First-principles data

Formula & Theory & Remark & Net moment [μB/atom] \\
\hline
α-Sm$_2$S$_3$ & PBE & 4f moments left out & 0.0 \\